Computed values

## Ga atom inserted into amorphous La2Si2O7, charge +3, mean over cells
r2SCAN results
remark: a learned potential made the glass
q_Bader(Ga) at the migration saddle: 1.90 e
total magnetisation at the diffusion saddle point: 0.0 μB
minimum Ga–neighbour separation at the saddle point of the migration path: 1.75 Å
network deformation energy of the glass in the activated state of the diffusion hop: 6.92 eV

## 4H-silicon carbide, C on the Si site paired with C on the Si site, 4H polytype, charge +1, C1 symmetry, local vibrational mode: the highest of 5
r2SCAN results
remark: may lie within the host's longitudinal optical band
share of the mode's kinetic energy on the defect's C with the shorter distance to its nearest C: 0.54
E_kin(atom)/E_kin(mode) for C at 1.53 Å from the defect's C (higher ratio of 2 such atoms): 0.15
E_kin(atom)/E_kin(mode) for C at 1.53 Å from the defect C (smaller ratio of 2 such atoms): 0.11
E_kin(atom)/E_kin(mode) for one C at 1.54 Å from the defect C: 0.06
θ_c of the local-mode motion on the defect C lying closer to its nearest C neighbour: 81 deg

## interstitial H atom in the vicinity of the a-La2O3/a-SiO2 interface, 2.8 Å into the amorphous La2O3 from interface 1, bonded to 1 La + 1 O at charge +1, bonded to 4 La at charge -1
HISS results
remark: one site in one model; a metastable level in HSE06; the H stays a proton, with its electrons on the stack's own atoms; not converged with the cell's size; its depth differs with its charge; the same calculation in HSE06 missed its lab check
defect level (0/-1) above E_V of a-La2O3: 2.84 eV

## AlI3 adsorbed on the (110) face of IrAl terminated by both aluminum and iridium and already bearing 15.6 iridium adatoms per square nanometer, 1.02 nm² cell
RPBE//rev-vdW-DF2 results
remark: the same calculation in rev-vdW-DF2 missed its lab check on clean surfaces; a bond is so stretched that an adsorbate may be little more than its pieces; an adsorbed state may be short-lived; it may split as it lands
adsorption energy E_ads (negative = bound): -1.90 eV

## HfZrO4 (HZO) (#7), Sc dopant on a Hf site paired with a Ta dopant on a Hf site, polar orthorhombic phase, Hf and Zr in alternate (001) planes, charge -1, spin 1/2, about C1 symmetry, nucleus: Sc with 7 O at 2.07 to 2.39 Å, part of the defect, 3.52 Å from the atom with the most spin
HSE06 results
remark: transition-metal guests' couplings missed their lab check
a_iso(⁴⁵Sc): -0.62 MHz
axial anisotropic part b of the scandium-45 hyperfine tensor (A∥ = a + 2b): 0.33 MHz

## a shorted capacitor of tetragonal (P4mm) PbTiO3 (001) between O-ended IrO2(110) electrodes, 11 cation planes thick, ending in TiO2, rutile IrO2 strained to fit the film, abrupt single-domain model
r2SCAN+rVV10 results
remark: not checked against measurements
bulk ⟨Δz⟩ (mean out-of-plane polar cation–anion offset): 0.41 Å

## o-hafnium oxide (#29), Sc dopant on a Hf site paired with an O vacancy defect, charge +2, spin 1/2, on the O site with 3 Hf at a mean 2.10 Å, about C1 symmetry, nucleus: O with 3 Hf at 2.03 to 2.26 Å, 2.54 Å from the atom with the most spin
HSE06 results
remark: the electron may be partly the host's own
¹⁷O principal hyperfine coupling constant (smallest in magnitude): 1.40 MHz
¹⁷O principal hyperfine coupling constant (middle by magnitude): 1.76 MHz
¹⁷O principal hyperfine coupling constant (largest in magnitude): -53.9 MHz
core-polarisation term of the isotropic ¹⁷O HFCC: 15.7 MHz

## non-crystalline HfSiO4, reaction Si-O + NH3 → Si-NH2 + H-O of one molecule with one Si-O bond, at one 1.6 Å bond picked for a low transition state, with the attacked Si bonded to 4 O, and the leaving O to 2 Si at an angle of 130° to the bond
r2SCAN+rVV10 results
remark: a learned potential made the glass; the attacked bond doesn't fully break
ZPE of the transition state minus that of the free gas and the empty glass: -0.02 eV
change in zero-point energy on reaction (from the free molecule and the empty glass): 0.10 eV